DFT results

According to r²SCAN, B2 Fe2 Ir1 Y1 (R$\bar{3}$m, no. 166) has a shear modulus of elasticity of 111 GPa and a Young's modulus (Y) of 269 GPa. According to r²SCAN, Ti3CrCo6Si2 (P3m1) has a shear modulus of elasticity of 88 GPa and a Young's modulus (Y) of 228 GPa. At the r²SCAN level, AgMg2(PO4)2 (I4cm) shows a shear modulus of elasticity of 29 GPa and a Young's modulus (Y) of 77 GPa. At the r²SCAN level, La1 Lu1 Mg2 (Fm$\bar{3}$m, no. 225) shows a shear modulus of elasticity of 24.7 GPa and a Young's modulus (Y) of 61.2 GPa. According to r²SCAN, LiCuBe4 (F-43m) has a shear modulus of elasticity of 120 GPa and a Young's modulus (Y) of 261 GPa. At the r²SCAN level, manganese(II) phosphide (P$\bar{3}$m1, no. 164) shows a shear modulus of elasticity of 29 GPa and a Young's modulus (Y) of 76 GPa. According to r²SCAN, Nb1 Si1 V2 (P4$_{2}$/mmc, no. 131) has a shear modulus of elasticity of 87 GPa and a Young's modulus (Y) of 228 GPa. According to r2SCAN+rVV10, Mn11As4Te5 (Cmme) has a shear modulus of elasticity of 20 GPa and a Young's modulus (Y) of 50 GPa.